| Crystal | Theory | Breaking C–C bond length in the transition state [angstrom] | ν‡ (magnitude of the imaginary frequency, fixed slab) [cm⁻¹] | Bader charge on the adsorbate in the transition state (net) [e] | Change in forward activation energy on including zero-point energy [eV] |
|---|---|---|---|---|---|
| CH$_{2}$C(C)O* → CH$_{2}$* + CCO* on Ru(0001) | rev-vdW-DF2 | 1.91 | 435 | -0.92 | -0.12 |